DFT results

At the WC level, tetragonal NiAu₈ (space group I4/mmm) shows a density of states within about 0.2 eV of the Fermi level of 0.387 states/eV per atom.